First-principles data

Calculations on the Mo-Pd compound MoPd3 (space group #194) with PBEsol yield a lowest zone-center optical phonon frequency (negative if imaginary) of 98.95 cm-1.
Calculations on the hafnium niobium titanium nitride Hf2NbTiN2 (space group #38) with r²SCAN yield an E_f of -1.29 eV per atom.
With r²SCAN, we obtain for chalcopyrite magnesium silicon nitride (space group #122) (uniaxially strained by +4.5% along [110]) a strain averaged over the two transverse directions of -1.733 %.
With r²SCAN, we obtain for La8 S1 Se11 (space group #6) a directional harmonic mean hole mass ⟨1/m_h*⟩⁻¹ of 0.528 m_e, a highest Γ-point phonon frequency of the simulation cell of 247.2 cm-1 and an alloy formation enthalpy from the Pnma parent compounds La2S3 and La2Se3 of 1.961 meV per atom.
Calculations on Ga2B2N2SbAs (space group Cm) with PET-OMat-S (machine-learned potential) yield a Voigt–Reuss–Hill shear modulus of 72.25 GPa, a VRH Young's modulus of 178.0 GPa, a highest Γ-point phonon frequency of the simulation cell of 827.6 cm-1, an alloy formation enthalpy from the P3m1 parent compounds GaBNSb and GaBNAs of 19.53 meV per atom, a ν_H of 0.232 and an aggregate compressional wave velocity V_P of 6.087 km/s.
Calculations on the lithium tin bromide LiSnBr3 (space group #11) (sheared by +2.25% between the [100] and [010] axes) with PBEsol yield an E_strained − E_unstrained of 0.085 meV per atom and a shear stress of 0.040 GPa.
Calculations on Cu2 Ga1 In1 S2 Se2 (space group #42) (uniaxially strained by -2.25% along [010]) with r²SCAN yield a volume per atom of 21.2 Å3/atom.
Calculations on In3 Na1 P2 Te2 (space group #115) with HISS yield a volume per atom of 30.8 Å3/atom.
With PBEsol, we obtain for LaBiAl2O6 (space group R3) (+2% biaxial strain in the (0001) plane) a lowest zone-center optical phonon frequency (negative if imaginary) of 82.75 cm-1, a relative permittivity ε_r (electronic contribution, averaged over directions) of 5.584, a directionally averaged long-wavelength refractive index of 2.363 and a signed birefringence (n_ε − n_ω) of -0.035.
With r²SCAN, we obtain for the lithium barium zirconium sulfide Li2Ba2ZrS5 (space group #12) (under biaxial strain of +1% in the (001) plane, other dimensions fixed) an E_strained − E_unstrained of 1.807 meV per atom and a half-trace of the in-plane stress tensor (compression negative) of 1.208 GPa.
Calculations on the manganese cobalt phosphide MnCo5P (space group #123) with PET-OMat-S (machine-learned potential) (remark: without LO-TO splitting) yield a top zone-centre optical mode of 413 cm-1.
Calculations on CuAgBi2O4 (space group C2/m) with OFR2 yield a volume per atom of 17.2 Å3/atom.
Calculations on niobium(II) oxide (NbO) (space group #221) (uniaxially strained by -0.5% along [111]) with PBEsol yield a c-axis resistivity scaling figure of merit (ρ_0λ) of 10.18 10⁻¹⁶ Ω m², an E_strained − E_unstrained of 0.281 meV per atom and a uniaxial stress (tension positive) of -1.537 GPa.
Calculations on Br1 Ca2 H2 I1 (space group #99) with PBEsol yield an average electron effective mass of 0.58 m_e.
Calculations on Mg3HgS2Se2 (space group R3m) with SevenNet-0 (machine-learned potential) yield a second-order elastic constant C44 of 13.03 GPa, a ν_H of 0.357, an aggregate compressional wave velocity V_P of 4.152 km/s, a transverse sound velocity v_t of the polycrystalline aggregate of 1.959 km/s and an elastic-constant Debye temperature T_D of 221.5 K.
With PBEsol, we obtain for the Nb-Ni-Ga compound NbNi6Ga (space group #123) a density of electronic states g(E) within roughly 0.2 eV on either side of the Fermi level of 0.220 states/eV per atom, a Voigt–Reuss–Hill shear modulus of 105.2 GPa, a VRH Young's modulus of 272.3 GPa, a second-order elastic constant C11 of 322.0 GPa, a second-order elastic constant C12 of 168.8 GPa and a second-order elastic constant C13 of 173.6 GPa.
With HISS, we obtain for Hf2Mn3Ga (space group R-3m) a volume per atom of 14.6 Å3/atom.
Calculations on Ni2PbO4 (space group Fd-3m) with HSE06 yield an incompressibility of 169 GPa.
With HSE06, we obtain for PtAu2 (space group C2/m) (-2.4% uniaxial strain along [100]) (remark: doubtful) an E_strained − E_unstrained of 1.011 meV per atom.
Calculations on BaSn2Ge2 (space group I4/mmm) with PET-OMat-S (machine-learned potential) yield an incompressibility of 47 GPa.
With r²SCAN, we obtain for the Sr-Ni-Au compound SrNiAu2 (space group #160) an E_f of -0.37 eV per atom.
With LDA, we obtain for the yttrium vanadium boride YVB4 (space group #191) (remark: without LO-TO splitting) a top zone-centre optical mode of 813 cm-1.
Calculations on titanium(IV) carbide (TiC) (space group #187) with PBEsol (remark: without LO-TO splitting) yield a top zone-centre optical mode of 423 cm-1.
With PBEsol, we obtain for Al4NP2As (space group Pmm2) (remark: doubtful) a relative permittivity ε_r (electronic contribution, averaged over directions) of 9.048 and a directionally averaged long-wavelength refractive index of 3.008.
With HSE06, we obtain for the La-Ni-Cu compound LaNi3Cu2 (space group #191) (+2.4% (0001) biaxial strain) (remark: without LO-TO splitting) a top zone-centre optical mode of 281 cm-1.
With LDA, we obtain for Al3Y2GaN6 (space group P-6m2) a calculated electronic band gap of 0.88 eV.
With SevenNet-0 (machine-learned potential), we obtain for CsNaZnS2 (space group C2/c) (remark: without LO-TO splitting) a top zone-centre optical mode of 284 cm-1.
With HSE06, we obtain for As1 Ga3 In1 Sb3 (space group #160) (-1.5% (0001) biaxial strain) a volume per atom of 28.3 Å3/atom.
With PBEsol, we obtain for HfVB2 (space group Amm2) an E_f of -0.77 eV per atom.
With PBEsol, we obtain for TiRhPtIn (space group I-4m2) a volume per atom of 15.6 Å3/atom.
Calculations on Bi1 O1 P1 Sr4 (space group #107) with AM05 yield an average electron effective mass of 0.23 m_e.
Calculations on C1 Ge6 Si1 (space group #160) (uniaxially strained by -0.5% along [0001]) with optB86b-vdW yield a density of electronic states g(E) within roughly 0.2 eV on either side of the Fermi level of 0.070 states/eV per atom.